{"formula": "orthorhombic ScCuSnS3", "sg": "#36", "case": "Va_S^{0} defect (next to 1 Cu, 2 Sc and 1 Sn), 36 atoms per supercell, pure elements as reference", "xc": "PBEsol", "formation enthalpy [eV]": 2.91}
{"formula": "tetragonal TiCrAl6", "sg": "#123", "case": "Va_Cr^{0} defect, 32 atoms per supercell, pure elements as reference", "xc": "vdW-DF", "remark": "doubtful: it includes the strain energy of another functional's geometry", "formation enthalpy [eV]": 0.85}